Relaxed structures from a DFT study of these cases:
- a Si vacancy with added 3 H near the interface of nitrided SiO2 on 4H-SiC(11-20)
- a Si vacancy near the interface of nitrided SiO2 on 4H-SiC(11-20)

They can include metastable forms and reference structures, such as a clean host or a free molecule. Learned potentials proposed many of the starting structures, and made any amorphous part.

A periodic cell (C68H7N12O60Si106, net moment 1 μB), relaxed in r2SCAN:
253
Lattice="10.6618 0 0 0 10.0772 0 0.2082 1.0451 27.3764" pbc="T T T"
Si 2.633 0.167 0.604
C 2.723 2.127 0.562
Si 0.947 2.878 0.639
Si 8.013 0.396 0.737
Si 9.95 5.384 0.688
Si 6.194 7.813 0.714
C 6.3 9.686 0.705
Si 6.268 2.85 0.788
Si 4.586 5.282 0.779
Si 0.932 7.839 0.776
N 7.853 2.147 0.909
N 0.875 4.641 0.852
N 6.211 4.603 0.897
N 4.62 7.035 0.902
N 10.006 7.135 0.9
N 1.003 9.602 0.851
C 0.04 2.125 2.133
C 8.932 4.665 2.125
C 3.616 9.656 2.129
Si 0.073 0.236 2.175
Si 5.373 0.26 2.206
C 5.346 2.143 2.247
Si 3.581 2.742 2.206
Si 8.91 2.774 2.18
C 3.58 4.639 2.219
Si 1.817 5.27 2.206
Si 7.162 5.281 2.201
C 1.871 7.151 2.22
C 7.201 7.168 2.151
Si 3.643 7.749 2.21
Si 8.976 7.796 2.185
C 8.96 9.697 2.162
Si 2.716 0.216 3.716
Si 8.066 0.245 3.742
C 2.691 2.115 3.727
Si 0.916 2.749 3.726
C 0.932 4.642 3.748
Si 9.818 5.28 3.731
Si 6.294 7.796 3.735
C 0.935 9.684 3.742
C 6.283 9.688 3.732
C 8.061 2.148 3.752
Si 6.268 2.764 3.767
C 6.282 4.658 3.76
Si 4.491 5.271 3.764
C 4.513 7.172 3.764
C 9.826 7.181 3.751
Si 0.953 7.791 3.758
Si 0.057 0.237 5.288
Si 5.391 0.237 5.279
C 0.047 2.13 5.277
C 5.379 2.132 5.29
Si 3.597 2.748 5.279
Si 8.936 2.759 5.294
C 3.6 4.638 5.289
C 8.935 4.648 5.276
Si 1.823 5.27 5.288
Si 7.16 5.281 5.295
C 1.836 7.168 5.288
C 7.17 7.175 5.274
Si 3.616 7.793 5.292
Si 8.944 7.797 5.29
C 3.61 9.682 5.266
C 8.942 9.686 5.283
C 2.713 2.129 6.821
C 8.046 2.135 6.832
Si 0.938 2.755 6.82
Si 6.267 2.758 6.829
C 0.937 4.643 6.824
C 6.271 4.647 6.829
Si 4.493 5.274 6.828
Si 9.825 5.278 6.822
C 4.498 7.17 6.823
C 9.83 7.172 6.824
Si 0.945 7.793 6.825
Si 6.273 7.796 6.814
C 0.944 9.683 6.83
C 6.273 9.684 6.818
Si 2.72 10.313 6.82
Si 8.05 10.317 6.827
C 7.159 7.176 8.34
C 5.379 2.129 8.355
C 10.711 2.131 8.361
Si 3.604 2.755 8.366
Si 8.934 2.757 8.372
C 3.604 4.643 8.359
C 8.934 4.646 8.362
Si 1.83 5.276 8.36
Si 7.157 5.283 8.37
C 1.835 7.17 8.351
Si 3.613 7.792 8.366
Si 8.934 7.792 8.361
C 3.608 9.683 8.362
C 8.941 9.683 8.368
Si 5.386 10.313 8.362
Si 10.718 10.315 8.375
C 2.712 2.127 9.91
C 8.045 2.131 9.918
Si 0.94 2.754 9.897
Si 6.258 2.76 9.893
C 0.937 4.641 9.896
C 6.269 4.638 9.899
Si 4.498 5.276 9.898
Si 9.822 5.279 9.9
C 4.5 7.17 9.891
C 9.84 7.174 9.887
Si 0.953 7.792 9.891
Si 6.269 7.795 9.903
C 0.946 9.683 9.926
C 6.277 9.683 9.896
Si 2.728 10.309 9.916
Si 8.048 10.313 9.905
C 7.263 7.1 11.28
C 10.718 2.127 11.444
C 5.373 2.15 11.412
Si 3.603 2.768 11.443
C 3.617 4.641 11.426
C 8.932 4.633 11.448
Si 1.845 5.277 11.419
Si 7.143 5.277 11.447
C 1.838 7.178 11.402
Si 8.952 7.796 11.431
Si 8.938 2.754 11.455
Si 3.662 7.773 11.472
C 3.608 9.689 11.46
C 8.952 9.687 11.464
Si 5.411 10.301 11.451
Si 10.724 10.313 11.47
Si 9.852 5.269 12.948
Si 7.989 10.325 12.929
C 2.681 2.139 13.05
C 8.053 2.146 13.042
Si 0.921 2.736 12.992
Si 6.249 2.768 12.96
C 0.941 4.632 12.976
C 6.271 4.652 13.029
Si 4.48 5.329 12.977
C 4.459 7.12 12.964
C 9.894 7.17 12.954
Si 1.014 7.768 12.971
C 6.295 9.825 12.973
Si 2.723 10.329 12.996
C 0.952 9.667 13.086
H 6.675 7.518 13.896
N 10.611 2.008 14.335
N 5.224 2.188 14.288
N 3.493 4.63 14.321
N 1.973 7.124 14.284
Si 5.3 10.486 14.251
Si 1.898 5.381 14.41
Si 8.973 7.695 14.442
Si 3.624 7.78 14.396
N 9.003 9.567 14.432
Si 9.032 2.777 14.499
Si 3.638 2.905 14.481
Si 7.237 5.317 14.492
N 7.385 7.058 14.481
C 3.665 9.671 14.5
C 9.022 4.653 14.562
Si 10.704 10.359 14.563
H 8.499 9.834 15.282
H 3.143 10.028 15.396
H 6.681 1.379 15.649
O 0.955 5.097 15.742
O 6.422 10.506 15.676
H 8.442 2.239 15.773
O 6.489 4.783 15.845
O 9.743 7.084 15.759
O 4.172 7.241 15.847
Si 10.027 5.461 15.925
O 3.157 2.524 16.029
O 0.442 9.923 16.105
O 4.157 4.689 17.164
Si 5.749 5.021 17.237
Si 4.615 7.533 17.343
Si 6.356 10.041 17.294
Si 3.314 3.34 17.433
O 9.555 5.032 17.418
O 5.107 9.091 17.44
O 7.766 9.374 17.598
O 5.854 6.56 17.723
Si 0.554 9.999 17.737
O 6.343 1.393 17.961
O 0.382 1.466 18.142
O 1.879 3.603 18.1
O 6.384 4.005 18.326
O 1.975 9.465 18.291
O 3.427 7.338 18.416
O 4.174 2.541 18.578
O 10.079 9.172 18.568
Si 5.766 2.613 18.845
Si 0.935 2.683 19.037
Si 9.881 5.034 18.997
Si 8.54 9.311 19.038
O 0.444 6.058 19.312
Si 2.779 8.503 19.327
O 10.313 3.552 19.482
O 7.892 8.05 19.801
O 8.623 5.521 19.904
O 8.25 10.627 19.944
O 4.022 9.273 20.023
O 1.803 2.158 20.287
O 6.273 2.37 20.339
O 1.822 7.909 20.49
Si 0.678 6.801 20.738
Si 8.446 6.886 20.777
Si 7.208 1.221 21.01
O 9.919 7.436 21.214
Si 4.577 9.754 21.466
O 6.161 10.139 21.468
O 3.736 1.006 21.794
Si 2.35 1.818 21.754
O 1.042 5.724 21.894
O 7.482 6.644 22.037
O 8.086 1.957 22.151
O 1.177 0.96 22.477
O 4.309 8.565 22.523
O 2.673 3.142 22.631
O 9.709 4.113 22.653
O 7.03 4.227 22.929
Si 8.351 3.285 23.059
Si 0.201 5.164 23.169
Si 6.856 5.802 23.294
O 5.316 6.303 23.548
Si 4.944 7.878 23.843
O 10.189 6.373 23.972
O 6.393 8.537 24.052
Si 1.021 10.841 24.078
Si 2.333 3.387 24.198
O 1.241 4.559 24.234
O 10.132 10.723 24.436
O 1.913 9.588 24.525
O 8.598 2.799 24.588
O 7.703 5.986 24.667
O 1.64 2.065 24.818
O 8.887 8.266 25.04
O 7.56 10.531 25.004
O 3.621 3.73 25.089
Si 9.108 6.668 25.12
O 4.004 8.218 25.126
Si 8.896 1.335 25.204
Si 7.431 8.942 25.198
Si 2.851 9.169 25.776
Si 4.049 3.986 26.626
O 9.545 6.127 26.577
O 6.904 8.403 26.618
O 3.394 10.489 26.613
O 9.169 1.305 26.787
O 5.601 3.469 26.831
H 0.413 3.614 26.779
O 4.115 5.616 26.841
O 1.884 8.364 26.793
H 5.969 11.082 27.192

A periodic cell (C68H7N12O60Si106, net moment 1 μB), relaxed in r2SCAN:
253
Lattice="10.6618 0 0 0 10.0772 0 0.2082 1.0451 27.3764" pbc="T T T"
Si 2.631 0.176 0.603
C 2.721 2.137 0.561
Si 0.945 2.888 0.639
Si 8.01 0.407 0.736
Si 9.949 5.394 0.689
Si 6.193 7.823 0.712
C 6.298 9.697 0.702
Si 6.266 2.86 0.788
Si 4.584 5.293 0.778
Si 0.93 7.848 0.775
N 1 9.612 0.848
N 7.852 2.157 0.909
N 6.209 4.613 0.896
N 0.873 4.651 0.853
N 4.617 7.046 0.899
N 10.004 7.145 0.898
C 0.037 2.135 2.132
C 8.929 4.675 2.125
C 3.613 9.666 2.128
Si 0.07 0.246 2.173
Si 5.371 0.271 2.204
C 5.343 2.154 2.246
Si 3.579 2.752 2.206
Si 8.908 2.785 2.18
C 3.578 4.649 2.218
Si 1.815 5.28 2.207
Si 7.159 5.292 2.2
C 1.869 7.161 2.22
C 7.199 7.179 2.15
Si 3.64 7.76 2.208
Si 8.973 7.807 2.184
C 8.957 9.708 2.161
Si 2.713 0.227 3.714
Si 8.063 0.257 3.741
C 2.688 2.126 3.727
Si 0.913 2.761 3.725
C 0.929 4.653 3.748
Si 9.815 5.292 3.731
Si 6.291 7.807 3.734
C 0.932 9.695 3.74
C 6.28 9.7 3.73
C 8.059 2.16 3.752
Si 6.266 2.776 3.767
C 6.279 4.67 3.759
Si 4.489 5.283 3.764
C 4.51 7.184 3.762
C 9.823 7.193 3.75
Si 0.95 7.802 3.757
Si 0.053 0.249 5.287
Si 5.387 0.249 5.277
C 0.044 2.143 5.276
C 5.375 2.144 5.289
Si 3.594 2.76 5.278
Si 8.932 2.771 5.294
C 3.597 4.65 5.289
C 8.932 4.661 5.276
Si 1.819 5.283 5.288
Si 7.157 5.293 5.295
C 1.832 7.18 5.287
C 7.167 7.187 5.272
Si 3.611 7.805 5.289
Si 8.94 7.809 5.29
C 3.607 9.695 5.264
C 8.938 9.698 5.282
C 2.709 2.142 6.82
C 8.042 2.147 6.832
Si 0.934 2.768 6.819
Si 6.264 2.772 6.828
C 0.934 4.655 6.824
C 6.268 4.66 6.829
Si 4.49 5.287 6.827
Si 9.821 5.291 6.823
C 4.493 7.183 6.82
C 9.824 7.185 6.824
Si 0.939 7.806 6.823
Si 6.268 7.809 6.812
C 0.939 9.696 6.828
C 6.269 9.698 6.814
Si 2.716 10.325 6.818
Si 8.046 10.329 6.826
C 1.828 7.184 8.349
C 7.152 7.19 8.339
C 5.376 2.143 8.354
C 10.707 2.145 8.361
Si 3.602 2.768 8.364
Si 8.93 2.77 8.374
C 3.6 4.656 8.361
C 8.931 4.659 8.363
Si 1.825 5.29 8.359
Si 7.155 5.298 8.37
Si 3.606 7.806 8.361
Si 8.928 7.805 8.363
C 3.603 9.697 8.359
C 8.937 9.697 8.367
Si 5.383 10.327 8.359
Si 10.712 10.328 8.374
C 2.707 2.142 9.91
C 8.042 2.143 9.92
Si 0.935 2.768 9.898
Si 6.257 2.775 9.892
C 0.935 4.655 9.897
C 6.269 4.654 9.9
Si 4.499 5.292 9.893
Si 9.818 5.294 9.903
C 4.49 7.184 9.887
C 9.829 7.187 9.888
Si 0.938 7.806 9.886
Si 6.262 7.811 9.903
C 0.941 9.697 9.922
C 6.272 9.698 9.889
Si 2.721 10.323 9.912
Si 8.045 10.324 9.908
C 7.263 7.113 11.271
C 10.717 2.14 11.445
C 5.37 2.169 11.411
Si 3.607 2.778 11.435
C 3.611 4.651 11.433
Si 1.839 5.301 11.415
C 1.819 7.196 11.396
Si 8.948 7.806 11.448
Si 5.41 10.319 11.444
Si 8.932 2.764 11.462
C 8.936 4.642 11.452
Si 7.151 5.29 11.454
Si 3.639 7.792 11.459
C 3.602 9.707 11.454
C 8.953 9.698 11.463
Si 10.72 10.324 11.469
Si 4.547 5.383 12.891
C 4.428 7.138 12.937
C 6.297 9.845 12.944
Si 7.996 10.32 12.94
C 2.675 2.155 13.049
C 8.053 2.152 13.047
Si 0.905 2.739 13
Si 6.256 2.782 12.962
C 0.948 4.64 12.973
C 6.282 4.669 13.034
Si 9.837 5.286 12.963
C 9.878 7.181 12.966
Si 0.986 7.786 12.967
Si 2.721 10.328 12.996
C 0.95 9.681 13.085
Si 5.324 10.463 14.243
N 10.612 2.014 14.34
N 5.227 2.176 14.289
N 1.962 7.14 14.28
N 3.509 4.641 14.379
Si 1.814 5.427 14.404
Si 3.63 7.784 14.377
N 9.008 9.585 14.432
Si 3.638 2.815 14.482
Si 9.031 2.794 14.505
Si 7.248 5.427 14.513
Si 8.918 7.667 14.488
C 3.674 9.67 14.503
C 9.032 4.654 14.571
N 7.395 7.076 14.612
Si 10.688 10.36 14.565
H 3.98 4.998 15.219
H 8.499 9.848 15.278
H 3.153 10.018 15.402
H 6.762 1.347 15.641
O 6.446 10.492 15.665
H 8.434 2.24 15.775
O 6.437 4.744 15.8
O 0.96 5.084 15.758
O 9.869 7.119 15.752
O 4.142 7.163 15.822
Si 10.022 5.491 15.929
O 3.154 2.505 16.035
O 0.455 9.933 16.104
O 4.171 4.648 17.128
Si 5.782 4.986 17.226
Si 4.617 7.494 17.311
Si 6.363 10.001 17.272
Si 3.313 3.311 17.45
O 9.542 5.051 17.42
O 5.112 9.048 17.374
O 7.775 9.358 17.603
O 5.845 6.52 17.723
Si 0.561 9.992 17.734
O 6.307 1.339 17.97
O 0.387 1.458 18.148
O 1.88 3.595 18.101
O 6.399 3.961 18.31
O 1.986 9.462 18.286
O 3.427 7.322 18.388
O 4.174 2.535 18.597
O 10.09 9.167 18.572
Si 5.772 2.578 18.846
Si 0.926 2.68 19.041
Si 9.876 5.04 18.994
Si 8.551 9.306 19.04
O 0.448 6.052 19.312
Si 2.793 8.488 19.309
O 10.304 3.553 19.472
O 7.898 8.052 19.811
O 8.625 5.523 19.913
O 8.262 10.625 19.945
O 4.049 9.245 20.003
O 1.796 2.169 20.293
O 6.284 2.36 20.339
O 1.84 7.897 20.478
Si 0.688 6.798 20.734
Si 8.456 6.889 20.785
Si 7.218 1.211 21.012
O 9.931 7.438 21.213
Si 4.585 9.74 21.451
O 6.167 10.13 21.465
O 3.734 0.99 21.762
Si 2.353 1.813 21.752
O 1.048 5.723 21.893
O 7.493 6.649 22.047
O 8.09 1.953 22.154
O 1.181 0.959 22.478
O 4.311 8.561 22.517
O 2.693 3.129 22.634
O 9.713 4.111 22.648
O 7.035 4.229 22.925
Si 8.355 3.285 23.056
Si 0.204 5.162 23.166
Si 6.859 5.802 23.297
O 5.32 6.304 23.548
Si 4.945 7.879 23.841
O 10.191 6.368 23.972
O 6.393 8.541 24.052
Si 1.024 10.842 24.079
Si 2.341 3.384 24.197
O 1.247 4.555 24.226
O 10.134 10.726 24.438
O 1.915 9.588 24.524
O 8.601 2.803 24.587
O 7.704 5.983 24.671
O 1.645 2.065 24.819
O 8.887 8.266 25.034
O 7.563 10.534 25
O 3.624 3.735 25.089
Si 9.109 6.668 25.119
O 4.005 8.222 25.123
Si 8.898 1.339 25.204
Si 7.432 8.945 25.196
Si 2.853 9.173 25.777
Si 4.048 3.995 26.627
O 9.546 6.133 26.578
O 6.907 8.411 26.618
O 3.393 10.495 26.612
O 9.168 1.313 26.787
O 5.601 3.478 26.831
H 0.412 3.625 26.777
O 4.113 5.625 26.84
O 1.884 8.37 26.794
H 5.967 11.092 27.189

A periodic cell (C68H7N12O60Si106, charge +5), relaxed in r2SCAN:
253
Lattice="10.6618 0 0 0 10.0772 0 0.2082 1.0451 27.3764" pbc="T T T"
Si 2.638 0.175 0.578
C 2.733 2.13 0.554
Si 0.959 2.879 0.613
Si 8.025 0.394 0.708
Si 9.958 5.386 0.66
Si 6.199 7.817 0.688
C 6.31 9.687 0.694
Si 6.281 2.852 0.759
N 0.881 4.64 0.845
Si 4.598 5.285 0.756
Si 0.936 7.844 0.752
N 7.864 2.144 0.903
N 6.221 4.603 0.89
N 4.632 7.035 0.909
N 10.015 7.134 0.898
N 1.012 9.605 0.854
C 0.052 2.126 2.128
C 8.944 4.664 2.117
C 7.211 7.17 2.146
C 3.625 9.657 2.125
Si 0.08 0.24 2.153
Si 5.382 0.263 2.179
C 5.359 2.144 2.238
Si 3.593 2.742 2.179
Si 8.924 2.775 2.151
C 3.592 4.639 2.212
Si 1.83 5.271 2.178
Si 7.176 5.283 2.173
C 1.88 7.152 2.213
Si 3.649 7.753 2.187
Si 8.984 7.798 2.159
C 8.969 9.697 2.155
Si 2.727 0.216 3.687
Si 8.078 0.246 3.71
C 2.707 2.114 3.725
C 8.074 2.145 3.745
Si 0.931 2.749 3.696
Si 6.284 2.763 3.737
C 0.945 4.64 3.742
Si 4.505 5.27 3.735
Si 9.833 5.278 3.696
C 9.84 7.177 3.743
Si 0.965 7.79 3.729
Si 6.305 7.796 3.704
C 0.949 9.681 3.74
C 6.296 9.685 3.728
C 6.294 4.656 3.752
C 4.527 7.17 3.766
Si 5.4 0.236 5.244
Si 3.613 2.746 5.249
Si 0.07 0.236 5.257
C 0.064 2.127 5.275
C 5.392 2.127 5.289
Si 8.954 2.756 5.259
C 3.616 4.635 5.289
C 8.951 4.643 5.267
Si 1.84 5.267 5.255
Si 7.179 5.273 5.257
C 1.855 7.163 5.286
C 7.189 7.168 5.276
Si 3.626 7.794 5.263
Si 8.963 7.796 5.254
C 3.625 9.68 5.27
C 8.956 9.681 5.278
C 2.731 2.127 6.829
C 8.06 2.126 6.827
Si 6.286 2.75 6.794
Si 0.955 2.751 6.789
C 0.957 4.638 6.822
C 6.285 4.637 6.822
Si 4.51 5.266 6.798
Si 9.849 5.269 6.778
C 4.52 7.165 6.84
C 9.857 7.163 6.813
Si 0.968 7.792 6.789
Si 6.284 7.798 6.768
C 0.96 9.677 6.833
C 6.288 9.678 6.824
Si 2.73 10.315 6.788
Si 8.066 10.315 6.788
Si 8.955 2.744 8.33
Si 3.615 2.754 8.346
Si 1.848 5.265 8.329
Si 7.186 5.253 8.313
C 7.206 7.149 8.347
Si 3.623 7.801 8.332
Si 8.98 7.791 8.306
Si 0.07 10.314 8.341
Si 5.386 10.314 8.318
C 0.067 2.124 8.363
C 5.395 2.125 8.371
C 3.624 4.642 8.371
C 8.954 4.63 8.351
C 1.863 7.162 8.363
C 3.618 9.683 8.381
C 8.956 9.673 8.366
Si 9.854 5.248 9.849
Si 6.272 7.807 9.758
C 2.725 2.139 9.938
C 8.055 2.115 9.911
Si 0.943 2.746 9.879
Si 6.283 2.734 9.877
C 0.96 4.634 9.899
C 6.287 4.646 9.89
Si 4.508 5.265 9.879
C 9.865 7.145 9.866
Si 0.989 7.795 9.867
C 0.949 9.678 9.937
C 6.3 9.654 9.925
Si 2.722 10.325 9.893
Si 8.068 10.308 9.865
C 4.554 7.163 9.952
Si 8.981 7.746 11.343
Si 8.927 2.723 11.428
C 8.947 4.63 11.435
Si 7.194 5.245 11.373
Si 1.845 5.266 11.405
C 1.884 7.179 11.431
Si 3.669 7.832 11.45
Si 5.373 10.273 11.412
C 5.395 2.109 11.451
C 10.706 2.116 11.451
Si 3.603 2.767 11.463
C 3.642 4.685 11.464
C 8.912 9.634 11.461
C 3.599 9.701 11.489
Si 10.721 10.302 11.457
Si 9.837 5.256 12.942
C 9.853 7.163 12.926
Si 1.002 7.801 12.94
Si 8.013 10.283 12.938
C 7.999 2.09 13.037
Si 0.894 2.733 12.998
Si 6.257 2.762 12.957
C 0.928 4.629 12.968
C 6.273 4.681 12.983
Si 4.514 5.328 13.001
C 6.254 9.49 13.048
Si 2.697 10.354 13.015
C 2.679 2.159 13.085
C 4.755 7.287 13.122
C 0.94 9.681 13.098
C 6.111 7.967 13.362
N 7.133 7.323 14.08
N 2.044 7.11 14.199
N 10.574 2.04 14.337
N 5.255 2.129 14.294
N 3.506 4.684 14.341
Si 8.893 7.792 14.335
Si 1.845 5.371 14.387
Si 7.179 5.397 14.411
N 8.988 9.614 14.418
Si 5.275 10.48 14.356
Si 8.97 2.769 14.531
Si 3.642 2.909 14.514
C 8.94 4.695 14.53
Si 3.557 7.854 14.475
C 3.626 9.693 14.572
Si 10.722 10.4 14.597
H 8.537 9.909 15.292
H 6.655 9.064 15.4
H 3.104 10.073 15.459
O 6.379 9.979 15.625
O 0.852 5.267 15.693
O 9.412 7.114 15.706
H 8.398 2.249 15.798
O 6.401 5.176 15.792
Si 9.901 5.519 15.942
H 3.863 6.179 16.049
O 4.041 7.17 16.009
O 3.199 2.594 16.05
O 0.443 9.913 16.096
O 4.161 4.8 17.109
Si 5.773 5.112 17.276
O 9.482 5.107 17.418
Si 6.284 10.036 17.356
Si 3.307 3.427 17.475
O 4.974 9.129 17.516
O 6.202 1.484 17.667
Si 4.559 7.588 17.653
O 7.666 9.355 17.66
O 5.822 6.628 17.849
Si 0.529 10.016 17.773
O 0.41 1.498 18.09
O 1.851 3.665 18.06
O 6.464 4.008 18.176
O 1.937 9.433 18.296
O 10.019 9.177 18.509
O 4.204 2.696 18.596
O 3.306 7.3 18.557
Si 5.809 2.64 18.759
Si 0.919 2.718 19.034
Si 9.826 5.068 19.03
Si 8.512 9.283 19.093
O 0.378 6.1 19.331
O 10.268 3.565 19.41
Si 2.665 8.534 19.456
O 7.837 8.02 19.8
O 8.543 5.514 19.9
O 8.258 10.624 19.938
O 3.967 9.263 20.049
O 6.36 2.347 20.196
O 1.805 2.199 20.253
O 1.687 7.969 20.578
Si 0.589 6.802 20.803
Si 8.362 6.862 20.822
Si 7.216 1.219 21.017
O 9.825 7.428 21.246
O 6.137 10.152 21.405
Si 4.553 9.781 21.498
O 3.742 1.063 21.739
Si 2.341 1.857 21.749
O 0.987 5.696 21.894
O 7.378 6.618 22.042
O 8.05 1.968 22.154
O 1.184 0.963 22.44
O 4.288 8.595 22.54
O 2.649 3.183 22.611
O 9.667 4.106 22.645
O 6.98 4.211 22.953
Si 8.314 3.29 23.088
Si 10.823 5.138 23.192
Si 6.79 5.781 23.333
O 5.26 6.301 23.576
Si 4.928 7.883 23.857
O 10.152 6.361 23.964
O 6.386 8.535 24.032
Si 1.016 10.839 24.049
Si 2.321 3.394 24.191
O 1.208 4.546 24.251
O 10.123 10.728 24.397
O 1.904 9.583 24.503
O 8.582 2.798 24.605
O 7.667 5.984 24.681
O 1.65 2.054 24.792
O 8.879 8.264 25.037
O 7.553 10.531 25.01
O 3.614 3.736 25.074
Si 9.079 6.665 25.115
O 4.006 8.23 25.143
Si 8.898 1.325 25.192
Si 7.424 8.94 25.18
Si 2.84 9.178 25.755
Si 4.058 3.991 26.598
O 9.53 6.121 26.575
O 6.897 8.392 26.605
O 3.39 10.493 26.605
O 9.191 1.289 26.778
O 5.607 3.467 26.82
H 0.41 3.605 26.768
O 4.119 5.618 26.835
O 1.886 8.368 26.785
H 5.981 11.082 27.178
